{"compound": "Pt2Se", "space_group": "Cmcm", "method": "r2SCAN+rVV10", "volume per atom [Å³/atom]": 18.8}
{"compound": "TaMn7Ni8As8", "space_group": "Pmm2", "method": "r²SCAN", "volume per atom [Å³/atom]": 14.9}
{"compound": "alpha-Bi4Rh", "method": "r2SCAN+rVV10", "volume per atom [Å³/atom]": 28.2}
{"compound": "Tl2MoSe4", "space_group": "P21/c", "method": "r²SCAN", "volume per atom [Å³/atom]": 31.8}
{"compound": "Hg4SiO4", "space_group": "C2/c, No. 15", "method": "r2SCAN+rVV10", "volume per atom [Å³/atom]": 17.0}
{"compound": "Sn3PbSe4", "space_group": "Pm-3m, No. 221", "method": "r2SCAN+rVV10", "volume per atom [Å³/atom]": 27.4}
{"compound": "CuBa2Se3", "space_group": "P4/nmm, No. 129", "method": "r²SCAN", "volume per atom [Å³/atom]": 27.2}
{"compound": "Ga3In5Mg4", "space_group": "P-43m, No. 215", "method": "r²SCAN", "volume per atom [Å³/atom]": 23.6}
{"compound": "GaScN2", "space_group": "Pnma, No. 62", "method": "r²SCAN", "volume per atom [Å³/atom]": 11.4}
{"compound": "HfGaN2", "space_group": "P2/m, No. 10", "method": "r²SCAN", "volume per atom [Å³/atom]": 12.1}
{"compound": "ScBa4Li4B30", "space_group": "P4/m, No. 83", "method": "r²SCAN", "volume per atom [Å³/atom]": 10.2}
{"compound": "CoNbY", "space_group": "I4/mmm, No. 139", "method": "r²SCAN", "volume per atom [Å³/atom]": 20.0}